Simulation summary

1. amorphous InGaZnO4 (cooled at 3 K/ps), O atom (neighbours Ga at 1.94 Å (which has 5 O), Ga at 1.99 Å (5 O), In at 2.24 Å (5 O), In at 2.30 Å (6 O); 1.74 Å from the defect) at an O vacancy (charge +2; the missing O was bonded to 3 Ga; nearest metals Ga at 1.7 Å, Ga at 2.1 Å, Ga at 2.7 Å, Ga at 2.7 Å and In at 3.3 Å): r2SCAN (remark: not checked against measurements; a learned potential made the glass; includes a lasting rearrangement of the glass; without the cell's charged background, about 0.2 eV higher per unit of positive charge; with the core hole its sign may differ) initial-state O 1s core-level binding energy shift relative to the O average in the defect-free film 0.13 eV, change in the atom's initial-state O 1s binding energy on introducing the defect 0.61 eV